transition-state theory on HSE06-D3(BJ)//r2SCAN+rVV10 run on otherwise uncovered (110) surface of GaSb, reaction H* + H* → H2(g) (recombinative desorption) at two bonded surface atoms (Ga-H and Sb-H), 1.58 nm² surface cell (remark: r2SCAN+rVV10 missed its lab check on barriers) finished: log10 of the rate coefficient for crossing the barrier, in s⁻¹, at 400 °C = 4.4, log10 of the rate coefficient for crossing the barrier, in s⁻¹, at 550 °C = 6.0, log10 of the rate coefficient for crossing the barrier, in s⁻¹, at 700 °C = 7.1